Within r²SCAN+rVV10, AlGeI (Cmcm) is found to have a formation enthalpy of -0.30 eV/atom.
AmFr2Te3O12 (R-3m) was studied in r2SCAN, where its magnetic moment per atom equals 0.00 μB/atom.
Within r2SCAN, intermetallic SrScSn (P4/nmm) is found to have an Im ε_inter at ħω = 0.5 eV of 9.6, an Im ε_inter at ħω = 0.75 eV of 9.2, an Im ε_inter at ħω = 1 eV of 8.9, an Im ε_inter at ħω = 1.25 eV of 7.5, an Im ε_inter at ħω = 1.5 eV of 12 and an Im ε_inter at ħω = 2 eV of 15.
Within r²SCAN+rVV10, the francium potassium yttrium chloride Fr2KYCl6 (Fm-3m) is found to have an effective mass of electrons of 1.20 m_e.
the strontium manganese niobium oxide Sr3Mn2NbO9 (P-3m1) was studied in HSE06, where its theoretical minimum direct band gap equals 1.67 eV.
Within r2SCAN, the lanthanum manganese nickel silicide LaMnNiSi2 (I-4m2) is found to have a shortest Mn–Si distance of 2.43 angstrom, a shortest Ni–Si distance of 2.43 angstrom and a shortest La–Si distance of 3.19 angstrom.
intermetallic MgPd5 (Cmmm) was studied in r2SCAN, where its CIELAB lightness equals 84, its CIELAB red-green coordinate a* equals 0.00, its CIE b* equals 3 and its chroma (C*_ab) equals 3.
Mg2TaIr3 (Cmmm) was studied in r2SCAN, where its position of the reflectivity dip equals 410 nm and its reflectance at the dip minimum equals 46 %.
Within r2SCAN, intermetallic Mg2RhIn (P63/mmc) is found to have an absorption cross section per particle volume (C_abs/V) for a small sphere immersed in water, 400 to 700 nm of 25 μm²/μm³ and an absorption cross section per particle volume (C_abs/V) for a small sphere immersed in water, 700 to 1350 nm of 7.1 μm²/μm³.
The 121Sb Mössbauer spectrum of lanthanum ruthenium rhodium antimonide La2RuRh3Sb4 (P-4m2) was studied in r2SCAN, where its average Mössbauer isomer shift (IS) referenced to InSb equals 1.77 mm/s.
Within r2SCAN, MgZn11Ga (C2/m) is found to have an occupation n_3d per Zn atom of 10, an E_F-referenced center of mass of the occupied Zn 3d partial DOS of -7.99 eV, an occupation n_4s per Ga atom of 1.6, an E_F-referenced center of mass of the occupied Ga 4s partial DOS of -7.32 eV, an occupation n_4p per Ga atom of 3.7 and an E_F-referenced center of mass of the occupied Ga 4p partial DOS of -4.29 eV.
Within r2SCAN, intermetallic Ni12Sn3Bi (P4/mmm) is found to have a real part of the dielectric constant at a wavelength of 633 nm of -13 and an imaginary part of the relative permittivity at 633 nm of 19.
the palladium bismuth phosphide Pd7BiP2 (I4/mmm) was studied in r2SCAN, where its principal EFG component V_zz at the Bi site equals 19.9 ×10²¹ V/m², its η of the EFG at Bi equals 0.00, its abs(C_Q) for Bi equals 203 MHz, its highest-frequency Bi NQR line equals 33.8 MHz, its principal EFG component V_zz at the P site equals 0.78 ×10²¹ V/m² and its η of the EFG at P equals 0.00.
Within r²SCAN+rVV10, the lithium indium neptunium bromide LiInNpBr6 (P-31c) is found to have an effective mass of electrons of 15.00 m_e.
CaTlGeBr5 (C2/c) was studied in r²SCAN+rVV10, where its principal EFG component V_zz at the Tl site equals 8.73 ×10²¹ V/m², its η of the EFG at Tl equals 0.02, its principal EFG component V_zz at the Ca site equals 1.86 ×10²¹ V/m², its η of the EFG at Ca equals 0.45, its abs(C_Q) for Ca equals 1.83 MHz and its highest-frequency Ca NQR line equals 0.384 MHz.
LaSc2Rh (P4/mmm) was studied in r2SCAN, where its mean Bader charge on lanthanum atoms equals -0.20 e, its mean Bader charge on scandium atoms equals 1.23 e and its mean Bader charge on rhodium atoms equals -2.25 e.
Within r²SCAN shifted to the HSE06 gap, intermetallic ZrAuGa (F-43m) is found to have a direct-transition absorption coefficient α(589 nm) of 36 per μm and an ideal solar cell efficiency η (thickness L = 0.5 μm, direct absorption) of 26.7 %.
Within r2SCAN, intermetallic Hf3Cu2Zn4 (C2/m) is found to have a shortest Cu–Zn distance of 2.45 angstrom, a shortest Hf–Cu distance of 2.83 angstrom and a shortest Hf–Zn distance of 2.83 angstrom.
Within r2SCAN, intermetallic YIr2Ga2 (I4/mmm) is found to have a reflectance at 450 nm of 51 %, a reflectance at 550 nm of 57 %, a reflectance at 633 nm of 56 % and a reflectance at 650 nm of 56 %.
Y2Ti3O9 (Pnma) was studied in r2SCAN, where its conduction-band density-of-states effective mass equals 2.4 m_e, its effective DOS N_c (T = 300 K) equals 9.1e+19 per cm³, its energy difference between the first and second conduction bands equals 0.00 eV, its hole effective mass equals 3.3 m_e, its m_h* (DOS) equals 5.4 m_e and its effective density of states for holes at T = 300 K equals 3.2e+20 per cm³.
Within r2SCAN, SrZnSnP2O8 (P-1) is found to have an electron mass 5° off the a-axis of 0.88 m_e, an electron effective mass at 18° from the b axis of 11 m_e and an electron m* at 18° relative to the a–b plane normal of 29 m_e.
Within r²SCAN+rVV10, C6H12Br2N4NiO2 (P21/c) is found to have a magnetic moment per atom of 0.00 μB/atom.
intermetallic Ba3Zn2Ga4 (C2/m) was studied in r2SCAN, where its smallest gallium–gallium separation d_min equals 2.53 angstrom, its shortest Zn–Ga distance equals 2.56 angstrom, its shortest Ba–Zn distance equals 3.41 angstrom and its shortest Ba–Ga distance equals 3.43 angstrom.
intermetallic Ca5Bi (Cmmm) was studied in r2SCAN, where its elastic stiffness constant C11 equals 38.3 GPa, its elastic stiffness constant C12 equals 19.7 GPa, its elastic stiffness constant C13 equals 18.7 GPa, its elastic stiffness constant C22 equals 43.7 GPa, its elastic stiffness constant C23 equals 11.9 GPa and its elastic stiffness constant C33 equals 30.6 GPa.